Computed values

* ordered Al₀.₅Ga₀.₅ (P4/mmm, no. 123): r2SCAN (remark: doubtful: the cell and its end members may not have kept one structure) ΔH_mix from the Fm3̄m end members Al and Ga 27.96 meV per atom
* Rb4Au7Sn2 (R-3m): PBEsol+D3(BJ) electronic density of states near the Fermi level (within about 0.4 eV) 0.257 states/eV per atom
* ordered In₀.₅Ga₀.₅Se (P3m1, no. 156), 2D form, layer count 1: PBE+D3(BJ) mean nearest-neighbour distance 2.574 angstrom, thickness excluding van der Waals radii 5.132 angstrom, lattice parameter a 3.892 angstrom
* LiAgTa₂O₆ (R3, no. 146), neutral Ag-on-Li antisite (Ag_Li), cell size N_atoms = 40: vdW-DF-cx calculated max. energy gap near EF 1.871 eV, calculated electronic gap between occupied and empty levels 1.871 eV
* Na₆AsPS₈ (P4̄, no. 81): PBEsol density ρ 2.457 g/cm3, mean nearest-neighbour distance 2.392 angstrom, lattice parameter a 6.930 angstrom, length of lattice vector c 7.042 angstrom, average distance between P and its 4 nearest neighbours 2.061 angstrom, average distance between As and its 4 nearest neighbours 2.187 angstrom
* Ag2ZnSnO4 (P-3m1), Mg substituting for Ag, 25% Mg: PBE (remark: doubtful: the average over energy may be far from the value at the Fermi level itself, and can even change the other way) electronic density of states near the Fermi level (within about 0.4 eV) 0.444 states/eV per atom
* ZrTiSe4 (P2/m): PBE+D3(BJ) lattice parameter a 5.926 angstrom, cell length b 3.613 angstrom, length of lattice vector c 6.265 angstrom, density ρ 5.633 g/cm3, mean nearest-neighbour distance 2.585 angstrom, β (conventional cell) 90.09 °
* C54 TiSi2 (Fddd), neutral Ti vacancy, under +2.4% of biaxial strain in the (001) plane, 36-atom cell: PBE mean radial shift ⟨Δr⟩ of the defect's first neighbours (negative if inward) -0.036 angstrom, max. displacement of host atoms 0.145 angstrom
* Sb₂S₃ (R3̄m, no. 166), 2D form, layer count 1: HSEsol CBM depth below vacuum 5.04 eV
* AuCuSnBi (P3m1, no. 156), (112̄0) slab, 6.7-Å-thick slab: PBE vacuum work function 4.39 eV
* CaNi₂P₂ (I4/mmm, no. 139), (100) slab, 3.9-Å-thick slab: PBE calculated bandgap energy 0.00 eV
* PtHgSn (F4̄3m, no. 216), (110) slab, 11.3-Å-thick slab: PET-OMat-S (machine-learned potential) surface formation energy 0.61 J m-2